With r2SCAN, we obtain for Ta2RhIrGe2 in Pm a shortest Rh–Ge bond length of 2.56 angstrom, a shortest Ta–Rh bond length of 2.57 angstrom and a shortest Ir–Ge bond length of 2.58 angstrom.
With r2SCAN, we obtain for CuYCaSeS2 in Cmcm, No. 63 a shortest Cu–S bond length of 2.30 angstrom, a shortest Cu–Se bond length of 2.47 angstrom, a shortest Y–S bond length of 2.73 angstrom and a shortest Ca–S bond length of 2.93 angstrom.
With r2SCAN+rVV10, we obtain for Rb2PuTe3 in C2/m a shortest Pu–Te bond length of 3.08 angstrom and a shortest Rb–Te bond length of 3.47 angstrom.
With r2SCAN+U+rVV10, we obtain for MnCuKCl6 in C2, No. 5 a shortest Cu–Cl bond length of 2.25 angstrom, a shortest Mn–Cl bond length of 2.27 angstrom and a shortest K–Cl bond length of 3.04 angstrom.